[rVV10] monoclinic Cd2Pb4I11Br (Pm): mass density = 5.846 g/cm³, mean nearest-neighbour distance = 3.171 Å, length of lattice vector a = 7.712 Å, unit-cell edge length b = 4.478 Å, c = 20.94 Å, cell angle beta (conventional cell) = 96.69 °
[r2SCAN] hexagonal HfRuGe (P-6m2): mass density = 11.80 g/cm³, mean nearest-neighbour distance = 2.626 Å, length of lattice vector a = 4.290 Å, c = 3.108 Å, average distance from the Hf site to its 14 nearest neighbors = 2.950 Å
[PBEsol] cubic HfNbMnFe (F-43m): mass density = 11.01 g/cm³, mean nearest-neighbour distance = 2.655 Å, length of lattice vector a = 6.132 Å, average distance from the Hf site to its 8 nearest neighbors = 2.655 Å
[PBEsol] monoclinic Au2Ga2S3Te (C2): mass density = 6.901 g/cm³, length of lattice vector a = 12.10 Å, unit-cell edge length b = 5.734 Å, c = 5.920 Å, cell angle beta (conventional cell) = 117.4 °, average distance from the Au site to its 4 nearest neighbors = 2.624 Å
[r2SCAN] trigonal Sn4GePb3 (P3m1): mass density = 6.735 g/cm³, mean nearest-neighbour distance = 2.820 Å, length of lattice vector a = 4.655 Å, c = 15.36 Å, average distance from the Pb site to its 4 nearest neighbors = 2.903 Å
[r2SCAN] orthorhombic MgCoGaO4 (Imma): mass density = 5.329 g/cm³, mean nearest-neighbour distance = 1.892 Å, length of lattice vector a = 5.721 Å, unit-cell edge length b = 5.789 Å, c = 8.165 Å, average distance from the Co site to its 6 nearest neighbors = 1.939 Å
[r2SCAN] monoclinic Cd3Mg3TeS3Se2 (Cm): mass density = 4.092 g/cm³, mean nearest-neighbour distance = 2.530 Å, length of lattice vector a = 18.39 Å, unit-cell edge length b = 4.246 Å, c = 8.466 Å, cell angle beta (conventional cell) = 103.5 °
[PBEsol] orthorhombic MnFe3CoNi3 (Imm2): mass density = 8.922 g/cm³, mean nearest-neighbour distance = 2.454 Å, length of lattice vector a = 3.487 Å, unit-cell edge length b = 3.499 Å, c = 13.96 Å, average distance from the Co site to its 12 nearest neighbors = 2.460 Å
[r2SCAN] monoclinic Pb2NbN3 (C2/c): mass density = 8.158 g/cm³, mean nearest-neighbour distance = 2.105 Å, length of lattice vector a = 6.119 Å, unit-cell edge length b = 11.14 Å, c = 13.12 Å, cell angle beta (conventional cell) = 90.02 °
[PBEsol] tetragonal USeAs (P4/nmm): mass density = 10.38 g/cm³, mean nearest-neighbour distance = 2.829 Å, length of lattice vector a = 3.918 Å, c = 8.169 Å, average distance from the Se site to its 5 nearest neighbors = 2.876 Å; vs measured: density 9.831 g/cm³ (PbFCl type, X-ray diffraction), a = 3.962, c = 8.422 Å (ZrSiS type)
[r2SCAN] rhombohedral Fe2NiB3 (R32) (remark: doubtful: a missing or small moment may come from starting with too little spin, or none): mass density = 6.799 g/cm³, mean nearest-neighbour distance = 2.017 Å, length of lattice vector a = 4.727 Å, c = 7.678 Å, average distance from the Ni site to its 6 nearest neighbors = 2.046 Å
[r2SCAN] cubic Mg2GeSe4 (Fd-3m), (001) biaxial strain, ε = +0.75%: mass density = 4.478 g/cm³, mean nearest-neighbour distance = 2.492 Å, shortest Mg–X distance (X in the first shell) = 2.682 Å, maximum first-shell Mg–neighbour separation r_max = 2.702 Å, strain along the (001) plane normal = -0.812 %
[PBEsol] tetragonal UCo2Si2 (P4/nmm): mass density = 9.945 g/cm³, mean nearest-neighbour distance = 2.384 Å, length of lattice vector a = 3.836 Å, c = 9.352 Å, mean radius of the first coordination shell around the cobalt site = 2.271 Å
[r2SCAN] HfMn2Ga5 (I4/mmm), spins alternating (110) planes: mass density = 8.521 g/cm³, mean nearest-neighbour distance = 2.630 Å
[rVV10] monoclinic CH4As2Te (P21/c): mass density = 3.218 g/cm³, mean nearest-neighbour distance = 1.623 Å, length of lattice vector a = 4.276 Å, unit-cell edge length b = 8.900 Å, c = 16.26 Å, cell angle beta (conventional cell) = 101.9 °
[HSE06] monoclinic CaMgV2O7 (C2): mass density = 3.168 g/cm³, mean nearest-neighbour distance = 1.777 Å, length of lattice vector a = 7.019 Å, unit-cell edge length b = 8.787 Å, c = 4.841 Å, cell angle beta (conventional cell) = 102.3 °